{"formula": "zinc-blende InSb", "sg": "F-43m", "case": "Ti on In's site, with the pure elements as reservoirs", "xc": "rev-vdW-DF2 with HSE06 band edges", "remark": "an unsure finite-size correction; not checked against measurements", "formation energy with the Fermi level at midgap [eV]": 0.56, "equilibrium charge state for a mid-gap Fermi level [e]": 1}
{"formula": "gas-phase reaction HfCpCl3 + HOSiH2OSiH2OH → Hf(OSiH2OSiH2OH)Cl3 + CpH", "case": "second reactant: a molecular model of a pair of neighbouring silanols; surface modeled: silica", "xc": "ωB97M-V//ωB97X-D3(BJ)", "remark": "not checked against measurements; a proton relay through the neighboring OH wasn't searched, and can be far lower; another of the model's groups binds in the highest saddle, which may lie too low", "H(TS) − H(separated reactants) at 298 K on the singlet (S = 0) surface [kJ mol⁻¹]": 9.9}